First-principles data

formula	space group	method	result
NpOBr4	I4/m	HSE	computed minimum direct band gap 1.82 eV
BaYAlTe4	P2_1/m	r2SCAN+rVV10	computed minimum direct band gap 1.39 eV; computed SOC-corrected band gap 0.97 eV